A hydroxyl's O at interstitial H (charge +1) in amorphous oxide with a metal composition of In:Ga:Zn = 3:1:2 was studied in r2SCAN with half a core hole (remark: such values missed their lab check; a learned potential made the glass; some sites aren't minima in HSE06; some sites include a lasting rearrangement of the glass), where its 1σ scatter of the O K-edge XAS center-of-gravity shift over 29 sites equals 0.24 eV, its per-atom defect-induced shift of the O K-edge centroid, averaged over the 3 O sites coordinated by 2 In equals 1.57 eV, its defect-induced shift of the O K-edge XANES centroid for the same atom (mean of the 9 sites with 2 In + 1 Zn coordination) equals 1.43 eV and its per-atom defect-induced shift of the O K-edge centroid, averaged over the 6 O sites coordinated by 3 In equals 1.45 eV.
The O atom (of those within 4 Å) whose 1s level changes most at an O vacancy (charge 0) in amorphous In-Ga-Zn oxide (In:Ga:Zn = 1:1:2) was studied in r2SCAN with half a core hole (remark: such values missed their lab check; a learned potential made the glass; some sites may ionize in a larger cell; some sites aren't minima in HSE06; some sites include a lasting rearrangement of the glass), where its 1σ scatter of the O K-edge XAS center-of-gravity shift over 32 sites equals 0.26 eV, its defect-induced shift of the O K-edge XANES centroid for the same atom (mean of the 4 sites with 2 Ga + 1 Zn coordination) equals 0.16 eV, its defect-induced shift of the O K-edge XANES centroid for the same atom (mean of the 3 sites with 1 Ga + 3 Zn coordination) equals -0.23 eV, its mean O K-edge center-of-mass shift with respect to the defect-free structure at the same site, 3 sites bonded to 1 In, 1 Ga and 1 Zn equals 0.15 eV, its mean O K-edge center-of-mass shift with respect to the defect-free structure at the same site, 7 sites bonded to 1 In, 1 Ga and 2 Zn equals -0.18 eV and its defect-induced shift of the O K-edge XANES centroid for the same atom (mean of the 3 sites with 1 In + 3 Zn coordination) equals -0.02 eV.
The O atom (of those within 4 Å) whose 1s level changes most at an O vacancy (charge 0) in amorphous oxide with a metal composition of In:Ga:Zn = 3:1:1 was studied in r2SCAN with a full core hole (remark: such values missed their lab check; a learned potential made the glass; some sites may ionize in a larger cell; some sites aren't minima in HSE06; some sites include a lasting rearrangement of the glass), where its 1σ scatter of the O K-edge XAS center-of-gravity shift over 31 sites equals 0.21 eV, its defect-induced shift of the O K-edge XANES centroid for the same atom (mean of the 3 sites with 2 In + 1 Ga coordination) equals 0.09 eV, its mean O K-edge center-of-mass shift with respect to the defect-free structure at the same site, 3 sites bonded to 2 In, 1 Ga and 1 Zn equals -0.13 eV, its per-atom defect-induced shift of the O K-edge centroid, averaged over the 6 O sites coordinated by 3 In equals -0.13 eV, its defect-induced shift of the O K-edge XANES centroid for the same atom (mean of the 4 sites with 3 In + 1 Ga coordination) equals -0.24 eV and its mean O K-edge center-of-mass shift with respect to the defect-free structure at the same site, 3 sites bonded to 1 In, 1 Ga and 2 Zn equals -0.03 eV.